When the first transition state in the aqueous cleavage of the Si-Si bond of Si(SiH3)(CH3)(OH)-SiH3 (a cluster model of silicon with carbon) by HF (3 further explicit waters, etchant at 1 mol/L, associative path; at this point: Si-F forms and 2 H transfers) is calculated with B3LYP-D4/C-PCM, the Si-Si distance (bond to the leaving group) is 2.356 Å, the magnitude of the imaginary frequency is 96 cm-1, the Si-F distance (forming bond) is 2.047 Å and the angle between the forming bond and the bond to the leaving group is 80 degrees. We ran r2SCAN on Hf-substituted wurtzite GaN (cation-site fraction 18.8%) with compensating cation vacancies (cation-site fraction 6.25%) (zero pressure, one Ga36Hf9N48 SQS) (remark: not checked against measurements; functionals disagree widely) and found that its electromechanical coupling kt² is 2.8 %. We ran HSE06 ΔSCF on r2SCAN+rVV10 geometries on a surface O atom (bonded to H and Si, and to B of the adsorbate; donating an H bond to O; level with the adsorbate-free surface's top heavy atom) beside intact adsorbed BF3 on α-cristobalite SiO2(101) surface with 4.9 single silanol groups per nm² (adsorbate coverage of 0.61 per nm²) (remark: its lab check passed, but had no case like this) and found that its core-level O 1s binding energy (from the vacuum level of the adsorbate-free surface, calibrated to one measured line) is 540.24 eV and its core-level O 1s binding-energy shift (relative to the substrate's own line) is 2.29 eV. We ran HSE06 on r2SCAN geometries on an In atom (bonded to 6 O; 2.18 Å from the defect) at an O vacancy (charge +2; the missing O was bonded to 3 In; nearest metals In at 2.2 Å, In at 2.3 Å, In at 2.3 Å, In at 3.6 Å and In at 3.6 Å) in amorphous ternary oxide containing indium and gallium in a mole ratio of 3 to 1 (remark: such values missed their lab check, which had only other elements; a learned potential made the glass) and found that its quadrupole coupling C_Q of ¹¹⁵In is 111 MHz. When bis(cyclopentadienyl)ruthenium adsorbed on a full inhibitor layer of trimethoxy(propyl)silane (bound by Si(nPr)(OMe)3 → SiC6H15O3* + ½ H2; 1.9 per nm²), less one molecule per cell, on bare ruthenium(0001) (1.57 nm² supercell) is calculated with transition-state theory on optB88-vdW//r2SCAN+rVV10 (remark: not checked against measurements; it binds more strongly between the inhibitors; rates may be too high at low temperature; with estimated vibrations), the Arrhenius activation energy of molecular desorption (250 °C) is 1.04 eV, the log10 of the rate constant of molecular desorption in s⁻¹ (150 °C) is 3.9, the log10 of the rate constant of molecular desorption in s⁻¹ (250 °C) is 6.3 and the log10 of the rate constant of molecular desorption in s⁻¹ (350 °C) is 7.8. When the monoanion [MoO3(C6H5O)]⁻ in water solution (tetrahedral, singlet, ligand bound by 1 phenolic O; ligand, in any protonation state: phenolate) is calculated with ωB97M-V/SMD//B3LYP-D4 with 12 explicit outer waters, the total intrinsic atomic orbital charge on the outer waters is -0.25 e. When the reaction Mo(CO)6 → MoC6O6* (in which its C bonds to the surface's O) on hydroxylated monoclinic ZrO2(-111), with 4.5 bridging OH per nm² (1.33 nm² cell) is calculated with r2SCAN+rVV10, the Bader charge of the reacting C atom at the transition state is 0.94 e. When an O atom (bonded to 2 Ga and 2 Zn at 1.83 to 2.24 Å) in amorphous In-Ga-Zn-O (In:Ga:Zn = 2:1:2) (defect-free, melt-quenched sample 3) is calculated with LAK on r2SCAN geometries (remark: such values missed their lab check; a learned potential made the glass), the quadrupole coupling C_Q of ¹⁷O is 4.58 MHz. When antisite N on the Al sublattice (N_Al) in aluminum nitride AlN (charge -3, spin 1/2, about C1 symmetry, nucleus: Al with 4 N at 1.81 to 1.90 Å, 2.89 Å from the atom with the most spin) is calculated with HSE06 (remark: the isotropic part lacks core polarization), the principal ²⁷Al hyperfine value (smallest in size) is -15.8 MHz, the principal ²⁷Al hyperfine value (middle in size) is -18.2 MHz and the principal ²⁷Al hyperfine value (largest in size) is -20.0 MHz. When rock-salt ScAs (Fm-3m) (r2SCAN structure) is calculated with r2SCAN + spin-orbit coupling + Boltzmann transport with a constant relaxation time (remark: the same calculation in r2SCAN missed its lab check on Hall coefficients for a constant mean free path; the mean Hall coefficient's sign depends on the scattering that is assumed), the ordinary weak-field Hall coefficient at 295 K (negative if electron-like) is 0.934 ×10⁻¹⁰ m³/C. We ran r2SCAN on polar orthorhombic (Pca21) HfO2 with La on 6.25% of the cation sites and Nb on 6.25% of the cation sites ((001)-oriented film, ε = 0% (biaxial), one Hf28La2Nb2O64 special quasirandom structure, monodomain, x1 along the long cell axis, x3 along P referenced to fluorite) (remark: not checked against measurements) and found that its elastic constant C11 is 332 GPa, its elastic constant C22 is 393 GPa, its elastic constant C33 is 382 GPa, its elastic constant C23 is 132 GPa, its elastic constant C13 is 99 GPa and its elastic constant C12 is 131 GPa. When the wet-etch reaction in which HF2⁻(aq) splits the Si-Cl bond at a residual Cl site of SiO2 represented by the cluster Si(OSiH3)2(OH)-Cl (with 3 extra water molecules treated explicitly, 1 mol L⁻¹ etchant, direct pathway involving no adduct) is calculated with PBE0-D3(BJ)/SMD//B3LYP-D4 (remark: this method missed its lab check), the Gibbs energy barrier at 25 °C (largest rise from the reactants or any minimum reached first) is 45.6 kJ/mol and the log10 of the Eyring rate per bond in s⁻¹ (25 °C, 1 mol/L of etchant) is 4.8.